r2SCAN+rVV10 run on LiSb₂ (space group No. 225) finished: shear elastic modulus = 14 GPa, Young's modulus = 38 GPa
r2SCAN+U run on Ni5O8 (space group P63mc) finished: shear elastic modulus = 36 GPa, Young's modulus = 100 GPa
r²SCAN run on SrFe₄O₇ (space group No. 163) finished: shear elastic modulus = 52 GPa, Young's modulus = 137 GPa
GGA-PBEsol run on Ti₇Si₄N₁₃ (space group No. 166) finished: shear elastic modulus = 88 GPa, Young's modulus = 209 GPa
r²SCAN run on Ta₅W₈Cu (space group No. 123) finished: shear elastic modulus = 114 GPa, Young's modulus = 300 GPa
r2SCAN+rVV10 run on Zn₄As₈O₇ (space group No. 143) finished: shear elastic modulus = 15 GPa, Young's modulus = 38 GPa
r²SCAN run on Cu₅CoGa₂S₈ (space group No. 119) finished: shear elastic modulus = 32 GPa, Young's modulus = 84 GPa
r2SCAN+U run on Na5Mn2AlF12 (space group P-1) finished: shear elastic modulus = 25 GPa, Young's modulus = 65 GPa
r²SCAN run on Ca₂InGa₂GeSi₂O₁₂F (space group No. 11) finished: shear elastic modulus = 54 GPa, Young's modulus = 140 GPa
r²SCAN run on MgSc₂O₄ (space group No. 227) finished: shear elastic modulus = 81 GPa, Young's modulus = 207 GPa
r²SCAN run on Mn₅Fe₃Si₁₆ (space group No. 8) finished: shear elastic modulus = 124 GPa, Young's modulus = 298 GPa
r²SCAN run on TaNbN₃ (space group No. 148) finished: shear elastic modulus = 94 GPa, Young's modulus = 256 GPa